With PBEsol+DMFT, we obtain for a neutral Ag vacancy (VAg) (site 1 of 2) in MnAg₂MgO₄ (No. 10) (32-atom cell) a maximum PM-phase persistent d-shell moment of 2.990 μB and an instantaneous d-shell moment (maximum over sites) of 3.187 μB.
With DFT (r2SCAN), we obtain for the (110) surface of GaRhVTi (No. 216) (6.5 Å film) an electron work function of 4.43 eV.
With DFT (r2SCAN), we obtain for Ag incorporated on the Zn sublattice (AgZn) in AlZnY₂ (No. 225) (1 in 8) a DOS near E_F (about ±0.4 eV) of 0.581 states/eV per atom.
With hybrid DFT (HSE06), we obtain for a neutral native Ga interstitial (Gaᵢ) in Ga₃Au₄La₂Sb (No. 115) (30-atom cell) a DOS near E_F (about ±0.4 eV) of 0.367 states/eV per atom.
With DFT (r2SCAN), we obtain for the (110) surface of Ti3Cu (P4/mmm) (6.1 Å film) an average nearest-neighbour interatomic distance of 2.639 Å, a z_max − z_min of the slab's atomic positions of 4.003 Å and a smallest interatomic separation of 2.550 Å.
Calculations on trigonal NbLiO₃ with AM05 yield a theoretical largest eigenvalue gap in the neighborhood of the Fermi level of 3.548 eV and a theoretical gap between the highest occupied and lowest unoccupied levels of 3.548 eV. In the lab, it shows an optical gap of 3.8 eV (single crystal, approximate, absorption edge at 330 nm).
Calculations on a freestanding sheet of Au₂SnF₈ (No. 2) (1 layer) with rVV10 yield a theoretical band gap of 1.52 eV.
Calculations on the (010) surface of CuAlSSe (Cc) (3.8 Å film) with HISS yield a theoretical band gap of 4.14 eV.